Computed values

an interstitial O$_{2}$ molecule in amorphous In-Ga-Zn oxide (In:Ga:Zn = 1:4:1) (E$_{F}$ at the CBM, relative to O$_{2}$ gas) was studied in HISS (remark: a learned potential made the glass; not checked against measurements, and a related check on crystals missed; without dispersion), where its σ(E$_{f}$) across void-adjacent sites for q = 0 equals 0.46 eV, its σ(E$_{f}$) across void-adjacent sites for q = -1 equals 0.41 eV and its σ(E$_{f}$) across void-adjacent sites for q = -2 equals 0.25 eV.